Computed values

Task: estimate the r2SCAN meta-GGA result for the CrSi (100) surface [P4/nmm] (film thickness 10.5 Å) (remark: doubtful).
Answer: mean distance to the nearest neighbour 2.462 Å, distance between the film's outermost nuclei 9.332 Å and shortest distance between two atoms 2.425 Å

Q: What does HSE06 hybrid DFT give for the (001) surface of low-temperature orthorhombic NaCN [Pmmn] (19.4 Å film)?
A: The mean distance to the nearest neighbour is 1.595 Å, the distance between the film's outermost nuclei is 18.04 Å and the shortest distance between two atoms is 1.164 Å.

Task: estimate the r2SCAN meta-GGA result for the YNi2Ge (10-10) surface [P63/mmc] (film thickness 7.0 Å).
Answer: mean distance to the nearest neighbour 2.452 Å, distance between the film's outermost nuclei 5.360 Å and shortest distance between two atoms 2.360 Å

Q: What does r2SCAN meta-GGA give for the HfMoSi (10-10) surface [P-62m] (film thickness 18.2 Å)?
A: The mean distance to the nearest neighbour is 2.594 Å, the distance between the film's outermost nuclei is 16.70 Å and the shortest distance between two atoms is 2.482 Å.